Within r²SCAN, a (001) slab of AuAl8 intermetallic [I4/mmm, no. 139] (d_slab = 8.0 Å) is found to have a calculated electronic band gap of 0.00 eV.
A (10-10) slab of Ca2Mg3Ag intermetallic [P63/mmc, no. 194] (d_slab = 10.5 Å) was studied in GGA-PBEsol, where its γ_surf equals 0.71 J/m^2.
Au substituting for Ir (14-fold site) in Zr3Ir4 [R-3] (1 in 16) was studied in GGA-PBEsol, where its substitution energy equals -0.02 eV.
Nb24Te7Br [Cmmm, no. 65] (two widely spaced dopants) was studied in GGA-PBEsol, where its density of states N(E) averaged over approximately E_F ± 0.4 eV equals 0.556 states/eV per atom.